MgSc2Zr3N6 (C2/m) | r²SCAN | CIE L*: 34 | CIELAB a* (+ red, − green): 36 | CIELAB b* (+ yellow, − blue): -26 | C* (CIELAB color): 44
Ag$_2$Mg$_3$Y (P6/mmm, hexagonal) | r²SCAN | CIE L*: 81 | CIELAB a* (+ red, − green): -1 | CIELAB b* (+ yellow, − blue): 0.00 | C* (CIELAB color): 1
Al$_2$CaLi$_2$Ge$_2$ (R-3m, rhombohedral) | r²SCAN | CIE L*: 77 | CIELAB a* (+ red, − green): -2 | CIELAB b* (+ yellow, − blue): -3 | C* (CIELAB color): 4
Ga$_3$Ag$_2$Mg (Cmmm, orthorhombic) | r²SCAN | CIE L*: 93 | CIELAB a* (+ red, − green): 1 | CIELAB b* (+ yellow, − blue): 5 | C* (CIELAB color): 5
Al$_6$WNb (P4/mmm, tetragonal) | r²SCAN | CIE L*: 76 | CIELAB a* (+ red, − green): 3 | CIELAB b* (+ yellow, − blue): -5 | C* (CIELAB color): 5
RbPb2F7 (Cmmm) | r²SCAN | CIE L*: 29 | CIELAB a* (+ red, − green): 40 | CIELAB b* (+ yellow, − blue): 15 | C* (CIELAB color): 43
GaFeRh$_2$ (P4/mmm, tetragonal) | r²SCAN | CIE L*: 80 | CIELAB a* (+ red, − green): 2 | CIELAB b* (+ yellow, − blue): -1 | C* (CIELAB color): 2
Sn$_2$Au$_7$Cs$_4$ (R-3m, rhombohedral) | r²SCAN | CIE L*: 66 | CIELAB a* (+ red, − green): -3 | CIELAB b* (+ yellow, − blue): -13 | C* (CIELAB color): 13
Cu$_2$MgSrGe$_2$ (P-3m1, trigonal) | r²SCAN | CIE L*: 64 | CIELAB a* (+ red, − green): -1 | CIELAB b* (+ yellow, − blue): -9 | C* (CIELAB color): 10
Ni$_8$As$_2$P (C2/m, monoclinic) | r²SCAN | CIE L*: 78 | CIELAB a* (+ red, − green): 2 | CIELAB b* (+ yellow, − blue): 8 | C* (CIELAB color): 8
InPd$_{12}$Mg$_3$ (P4/mmm, tetragonal) | r²SCAN | CIE L*: 81 | CIELAB a* (+ red, − green): 1 | CIELAB b* (+ yellow, − blue): -3 | C* (CIELAB color): 3
Ru$_3$CrNb$_4$ (P4/mmm, tetragonal) | r²SCAN | CIE L*: 81 | CIELAB a* (+ red, − green): 1 | CIELAB b* (+ yellow, − blue): 1 | C* (CIELAB color): 2